Computed values

[DFT-HSE06] Zn2SiO4-V (Imma), Ga substituting for Zn (site 2 of 3), 1 in 8: theoretical largest energy gap near the Fermi level = 3.603 eV, theoretical energy gap between occupied and unoccupied states = 0.000 eV [experiment: undoped Zn2SiO4 (willemite, R-3): band gap = 5.4 eV]
[revPBE0] In5GaSe3S3 (P3m1, No. 156): theoretical largest energy gap near the Fermi level = 1.996 eV, theoretical energy gap between occupied and unoccupied states = 1.996 eV
[DFT-HSE06] Pb3SnSSe3 (Pmm2), Cl substituting for Se (site 2 of 3), 1 in 12: theoretical largest energy gap near the Fermi level = 0.217 eV, theoretical energy gap between occupied and unoccupied states = 0.000 eV
[DFT-PBEsol] In5GaP6 (P3m1, No. 156): theoretical largest energy gap near the Fermi level = 0.434 eV, theoretical energy gap between occupied and unoccupied states = 0.434 eV
[DFT-HSE06] ScBiFe2O6 (Amm2, No. 38), neutral Sc_Fe defect, 30-atom simulation cell (remark: not the ground state): theoretical largest energy gap near the Fermi level = 2.775 eV, theoretical energy gap between occupied and unoccupied states = 2.775 eV, net spin magnetic moment per cell = 25 μB, largest local spin magnetic moment μ_spin = 3.953 μB
[r2SCAN+rVV10] SrHOI (C2/m, No. 12), Br_I defect, 12.5% Br doping: theoretical largest energy gap near the Fermi level = 4.481 eV, theoretical energy gap between occupied and unoccupied states = 4.481 eV
[DFT-HSE06] majindeite (Mg2Mo3O8), Bi_Mo defect, 1-in-6 replacement: theoretical largest energy gap near the Fermi level = 0.794 eV, theoretical energy gap between occupied and unoccupied states = 0.000 eV
[r2SCAN+D4] ordered InSe0.75S0.25 (Pmm2, No. 25): theoretical largest energy gap near the Fermi level = 0.933 eV, theoretical energy gap between occupied and unoccupied states = 0.933 eV
[HISS] CsGdS2 (R-3m, No. 166), neutral V_Gd defect, 28-atom simulation cell: theoretical largest energy gap near the Fermi level = 2.608 eV, theoretical energy gap between occupied and unoccupied states = 0.316 eV, net spin magnetic moment per cell = 39 μB, largest local spin magnetic moment μ_spin = 7.018 μB
[HISS] CsLaMnCl6 (P312, No. 149): theoretical largest energy gap near the Fermi level = 5.994 eV, theoretical energy gap between occupied and unoccupied states = 5.994 eV, largest local spin magnetic moment μ_spin = 4.660 μB
[DFT-HSE06] InGa2As3 (P-4m2, No. 115), Be_Ga defect (site 2 of 3), 1-in-8 replacement: theoretical largest energy gap near the Fermi level = 0.904 eV, theoretical energy gap between occupied and unoccupied states = 0.000 eV
[r2SCANh] RaAg2SnS4 (I222, No. 23), neutral Sn_S defect, 32-atom simulation cell (remark: doubtful): theoretical largest energy gap near the Fermi level = 0.581 eV